bare Mo(110), surface Mo atom (bonded to 10 Mo, and to P and Cl of the adsorbate; 0.1 Å above the adsorbate-free surface's top heavy atom) beside reacted PCl3 (split into P (on Mo) and 3 × Cl (on Mo)), coverage 0.89 per nm² by r2SCAN ΔSCF on r2SCAN+rVV10 geometries (remark: its lab check passed, but had no case like this; other products may be lower) → core-level Mo 3d5/2 binding energy (from the Fermi level, calibrated to one measured line) 227.86 eV, core-level Mo 3d5/2 binding-energy shift (relative to the substrate's own line) -0.04 eV, initial-state part of the Mo 3d5/2 shift (relative to the substrate's own line) 0.07 eV, final-state (screening) part of the Mo 3d5/2 shift (relative to the substrate's own line) -0.11 eV